DFT results

SevenNet-0 (machine-learned potential) run on Pb2Sn2HgS5 (Cm), Cm ordering, 50% unlike pairs finished: total energy minus that of the Cm configuration in which 14% of pairs are unlike = 0.627 meV atom⁻¹